Task: estimate the r2SCAN+rVV10 result for AsCrS3 (space group P-1).
Answer: energy of formation -0.55 eV per atom